Calculated properties

NaInSe2 (Fd-3m); derived from perturbation theory for the dielectric response (r2SCAN); highest principal index of refraction 2.58; average Born effective charge of In 3.38 e
InSiSe3 (R-3); derived from perturbation theory for the dielectric response (r2SCAN); highest principal index of refraction 2.94; average Born effective charge of In 3.43 e
SnTe (Pnma); derived from perturbation theory for the dielectric response (r2SCAN); highest principal index of refraction 4.83; average Born effective charge of Sn 3.73 e
monoclinic Ag2 Cd1 S3 Se1 Sn1 (Cm); derived from perturbation theory for the dielectric response (r2SCAN); highest principal index of refraction 2.76; average Born effective charge of Sn 3.07 e